{"formula": "SiMe2(NMe2)2 adsorbed on amorphous SiO2 with 4.1 OH per nm²", "case": "molecular adsorption, coverage 0.69 nm⁻²", "xc": "RPBE-D3//r2SCAN+rVV10", "remark": "the same calculation in r2SCAN+rVV10 missed its lab check; one small patch, and a learned potential made the glass; the surface is metastable, as it has a lower form", "adsorption energy, defined as E(adsorbate/surface) − E(surface) − E(free adsorbate) [eV]": -1.29}
{"formula": "CH3CNCH2(ads) on RhAl(110) with Al/Rh termination", "xc": "rev-vdW-DF2", "q_ads (Bader) [e]": -1.22, "ΔΦ_ads at an area of 1.01 nm² per adsorbate [eV]": -0.58, "highest harmonic vibrational frequency of the adsorbate [1/cm]": 3036}
{"formula": "*CH3NC(CH)O → *CH3NC(C)O + *H over Ru(10-11)", "xc": "optB88-vdW//rev-vdW-DF2", "remark": "not checked against measurements", "reaction energy E_rxn, non-interacting separate adsorbates [eV]": -0.23}
{"formula": "surface-hydroxylated (0001) α-Al2O3 (areal density of bridging OH = 15.3 nm⁻²)", "case": "N atom (bonded to 2 C and Zr) of intact adsorbed Zr(NMe2)4, areal coverage of 0.73 per square nanometer", "xc": "r2SCAN+rVV10", "shortest N–C bond [angstrom]": 1.44, "length of the longest nitrogen–carbon bond [angstrom]": 1.45, "internuclear distance of the nitrogen-zirconium bond [angstrom]": 2.09, "height along the surface normal, measured from the adsorbate-free slab's topmost heavy atom [angstrom]": 4.7}
{"formula": "CH3NC adsorbed on Si/Ti-terminated C54-TiSi2(131) (axes a < b < c)", "xc": "r2SCAN+rVV10//rev-vdW-DF2", "remark": "the same calculation in rev-vdW-DF2 missed its lab check", "E_f [CH4(g)/NH3(g)/H2(g) reference] [eV]": 2.31}
{"formula": "WS2(bottom)/MoS2(middle)/WS2(top) trilayer in AbA CaC AbA registry", "case": "stacking listed bottom to top, anions in uppercase, layers strained to a common in-plane lattice constant", "xc": "r2SCAN+rVV10", "remark": "not checked against measurements", "vdW gap d_vdW between layers 1 and 2 from the bottom (atomic plane to atomic plane) [angstrom]": 3.121, "vdW gap d_vdW between layers 2 and 3 from the bottom (atomic plane to atomic plane) [angstrom]": 3.121}
{"formula": "gas-phase dissociative ionization e⁻ + butyrolactone → C4H5O2⁺ (SMILES O=C1[CH]CCO1) (rearranged) + H + 2 e⁻", "case": "parent molecule: γ-butyrolactone", "xc": "B2GP-PLYP-D3(BJ)//ωB97X-D3(BJ)", "remark": "this method's mean absolute error is over its lab check's limit", "thermochemical threshold at 0 K [eV]": 12.43}
{"formula": "cyclo[CH(SiH3)CHCHCHCH]* → cyclo[CH(SiH2)CHCHCHCH]* + H* on Co/Si-terminated CoSi2(110)", "xc": "harmonic transition-state theory on RPBE//rev-vdW-DF2", "remark": "it probably has a faster way to split; DFT didn't follow the whole path", "log10 of the forward rate constant in s⁻¹ at 200 °C": 8.1, "log10 of the forward rate constant in s⁻¹ at 300 °C": 8.8, "log10 of the forward rate constant in s⁻¹ at 400 °C": 9.3, "log10 of the site-normalized backward rate constant in s⁻¹ at unit coverages, 300 °C": 4.3, "log10 of the reaction probability per gas-surface collision at 300 °C": -8.8}
{"formula": "an adlayer of NH2 on Sc/Si-terminated ScSi(010) (axes c < a < b)", "case": "1.16 nm² cell", "xc": "r2SCAN+rVV10//rev-vdW-DF2", "remark": "not checked against measurements; the surface itself rearranges", "integral formation energy per adsorbate at 8.6 nm⁻², NH3(g)/H2(g) references [eV]": -1.04, "integral formation energy per adsorbate at 10.3 nm⁻², NH3(g)/H2(g) references [eV]": -0.93}
{"formula": "a shorted capacitor of polar (Pca21) Hf0.5Zr0.5O2 (001) between Mo(110) electrodes", "case": "8 cation planes thick, ordered alloy, bcc Mo strained to fit the film, abrupt single-domain model, polarization counted from cubic fluorite, with 1 O added for each outermost cation at its top interface", "xc": "RPBE on r2SCAN+rVV10 geometries", "remark": "not checked against measurements", "change in mean electron barrier of both interfaces on polarization reversal (P_up − P_down) [eV]": -0.08, "excess energy of the P↑ state over the P↓ state [J/m²]": -0.23}
{"formula": "peroxide defect formed by hole self-trapping (charge state +2) in amorphous In-Ga-Zn-O (In:Ga:Zn = 3:1:2)", "xc": "DFT-HSE06", "remark": "a learned potential made the glass; not checked against measurements, and a related check on crystals missed", "site-to-site standard deviation of the +2/0 thermodynamic transition level (sites at the valence band edge) [eV]": 0.15, "inter-site SD of the +2/0 charge transition level (CTL) with respect to E_VBM, for sites at the top of the VB [eV]": 0.11}
{"formula": "bare Cu(111)", "case": "reaction Si(nPr)Cl3 → SiC3H7Cl2* + Cl* (Si(nPr)Cl3 = trichloro(propyl)silane), 0.88 nm² cell", "xc": "RPBE//r2SCAN+rVV10", "remark": "r2SCAN+rVV10 missed its lab check on barriers", "energy barrier with respect to the adsorbed state [eV]": 1.31, "ΔE‡ relative to the separated reactants [eV]": 1.83}